DFT results

At the r2SCAN ΔSCF on r2SCAN+rVV10 geometries level, a Zn atom (in C2H5Zn; bonded to C, and to O of the surface) of the adsorbed product of the step ZnEt2 → ZnEt* + Et* on bare wurtzite ZnO(10-10) surface (adsorption density 0.75 nm⁻²) (remark: its lab check passed, but had no case like this; the product may have lower forms) shows a XPS chemical shift of Zn 2p3/2 from the substrate component of 1.51 eV, a Zn 2p3/2 initial-state shift vs. the substrate line of 1.78 eV and a final-state contribution to the Zn 2p3/2 core-level shift relative to the substrate peak of -0.27 eV.
At the PBEsol ΔSCF on r2SCAN+rVV10 geometries level, a Zn atom (bonded to Ti of the surface) of the adsorbed product of the step ZnEt* → Zn* + Et* (earlier: ZnEt2 dissociates at its bond to Et) on bare TiN(100) (coverage 0.86 per nm²) (remark: not checked against measurements; the product may have lower forms) shows a work-function-corrected Zn 2p3/2 core-level shift relative to Zn bonded to 2 C in gaseous ZnEt2 (adsorbate-free surface Φ added) of -3.12 eV.
According to HSE06 ΔSCF on r2SCAN+rVV10 geometries, a Zn atom (bonded to 2 C, and to F and 2 Al of the surface) of intact adsorbed ZnEt2 on AlN(0001) slab with three F adatoms per four first-layer Al atoms (adsorption density 1.00 nm⁻²) (remark: not checked against measurements; the slab has an unscreened polarization field; at best metastable, as a reacted form is lower; a bond of the surface opens) has a ΔBE of Zn 2p3/2 vs. 2-fold C-coordinated Zn in gas-phase Zn(C2H5)2 of 1.10 eV.